Calculated properties

According to HSE, Ti₁₀Ge₃Si₃ [P-62m, No. 189] has an electronic DOS in a window of about ±0.4 eV centered on the Fermi energy of 0.423 states/eV per atom.